First-principles data

r2SCAN+rVV10 with HSE06 band edges gives F-43m ZnTe(110) on Pm-3m TlBr(100) (remark: this method missed its lab check) a conduction band offset E$_c$(film) − E$_c$(substrate) of -0.09 eV. r2SCAN+rVV10 with HSE06 band edges gives Pna2$_1$ BiInO$_3$(110)/I4$_1$/amd Mg$_2$NF(001) a conduction band offset E$_c$(film) − E$_c$(substrate) of -1.26 eV. r2SCAN+rVV10 with HSE06 band edges predicts that Pnma PrScO$_3$(001)/Fm$\bar{3}$m PbS(110) (remark: 4f levels left out; this method missed its lab check) has a conduction band offset E$_c$(film) − E$_c$(substrate) of 3.62 eV. r2SCAN+rVV10 with HSE06 band edges gives Pnma PbCl$_2$(101)/I$\bar{4}$2d AgInSe$_2$(110) (remark: this method missed its lab check) a conduction band offset E$_c$(film) − E$_c$(substrate) of 0.87 eV. r2SCAN+rVV10 with HSE06 band edges gives R$\bar{3}$m GeSb$_2$Te$_4$(0001)/P4$_2$/nmc ZrO$_2$(101) (remark: this method missed its lab check) a conduction band offset E$_c$(film) − E$_c$(substrate) of -1.98 eV. r2SCAN+rVV10 with HSE06 band edges gives F$\bar{4}$3m BAs(111)B/F$\bar{4}$3m BeS(111)A, coincidence cell 4 (remark: not checked against measurements) a conduction band offset E$_c$(film) − E$_c$(substrate) of -0.41 eV. r2SCAN+rVV10 with HSE06 band edges gives Fm$\bar{3}$m SrS(100)/Fm$\bar{3}$m PbS(100) (remark: this method missed its lab check) a conduction band offset E$_c$(film) − E$_c$(substrate) of 1.48 eV. r2SCAN+rVV10 with HSE06 band edges gives P2$_1$2$_1$2$_1$ As$_2$O$_5$(100)/Fm$\bar{3}$m PbS(100) (remark: this method missed its lab check) a conduction band offset E$_c$(film) − E$_c$(substrate) of 0.13 eV. r2SCAN+rVV10 with HSE06 band edges predicts that Ia$\bar{3}$ Dy$_2$O$_3$(110)/Fm$\bar{3}$m PbSe(110) (remark: 4f levels left out; this method missed its lab check) has a conduction band offset E$_c$(film) − E$_c$(substrate) of 2.98 eV. r2SCAN+rVV10 with HSE06 band edges gives Fd$\bar{3}$m Ge(110)/P$\bar{4}$m2 Ga$_2$AsP(112) [zincblende (110)], coincidence cell 2 (remark: not checked against measurements) a conduction band offset E$_c$(film) − E$_c$(substrate) of -0.29 eV. r2SCAN+rVV10 with HSE06 band edges predicts that R$\bar{3}$m GeSb$_2$Te$_4$(0001)/R$\bar{3}$c IrF$_3$(01$\bar{1}$2) (remark: this method missed its lab check) has a conduction band offset E$_c$(film) − E$_c$(substrate) of -1.98 eV. r2SCAN+rVV10 with HSE06 band edges gives I4/mmm Bi$_2$O$_2$Se(103)/Amm2 BaTiO$_3$(010) (remark: this method missed its lab check) a conduction band offset E$_c$(film) − E$_c$(substrate) of -0.95 eV. r2SCAN+rVV10 with HSE06 band edges predicts that R-3m RbDyO2(10-14) on Fd-3m Bi2Sn2O7(110) (remark: 4f levels left out) has a conduction band offset E$_c$(film) − E$_c$(substrate) of 2.08 eV. r2SCAN+rVV10 with HSE06 band edges predicts that Pbca PdSe$_2$(001)/I$\bar{4}$2d AgGaS$_2$(101) has a conduction band offset E$_c$(film) − E$_c$(substrate) of -0.84 eV. r2SCAN+rVV10 with HSE06 band edges predicts that Cmcm InBr(010)/Fm$\bar{3}$m PbS(100) (remark: this method missed its lab check) has a conduction band offset E$_c$(film) − E$_c$(substrate) of 0.94 eV. r2SCAN+rVV10 with HSE06 band edges gives I4/mmm Ca$_4$As$_2$O(001)/I$\bar{4}$3d Bi$_4$Ge$_3$O$_{12}$(100) (remark: this method missed its lab check) a conduction band offset E$_c$(film) − E$_c$(substrate) of 0.03 eV.